TaSiC2 (P3m1) by TPSS => volume 12 Å³ per atom